First-principles data

Task: estimate the PBEsol result for GaB4As3PSb (P1) (-2% isotropic strain within the (100) plane).
Answer: volume per atom 15.0 A^3/atom

Q: What does r2SCAN+rVV10 give for Zr3PdNiCuAl3 (P-6)?
A: The volume per atom is 16.5 A^3/atom.

Task: estimate the PBEsol result for V5Mn4Cu (P4/mmm).
Answer: volume per atom 11.6 A^3/atom

Q: What does PET-OMat-S (machine-learned potential) give for Pb5CdSe6 (C2/m)?
A: The volume per atom is 29.0 A^3/atom.